Simulation summary

PBE0-D3(BJ) run on gaseous Cr(CO)5(CNMe), CNMe: methyl isocyanide finished: shortest center-to-ligand Cr-C distance = 1.870 angstrom, longest Cr–C distance from central atom to ligand = 1.949 angstrom, IAO atomic charge at the Cr center = 0.33 e, Bader charge of the central Cr atom = 1.18 e